{"compound": "B16As8P7N", "space_group": "I-4", "system": "(112) surface", "method": "DFT (r2SCAN)", "remark": "may be polar", "E_surf [J/m2]": 1.89}
{"compound": "Cu2VO3(PO4)", "space_group": "#8", "system": "(110) face", "method": "r2SCAN+U+rVV10", "remark": "may be polar", "E_surf [J/m2]": 0.79}
{"compound": "MnCoAl5(010) surface", "space_group": "#63", "method": "DFT (r2SCAN)", "E_surf [J/m2]": 1.54}
{"compound": "SrZn(CO3)2", "space_group": "#148", "method": "hybrid DFT (HSE06)", "calculated energy band gap [eV]": 6.10}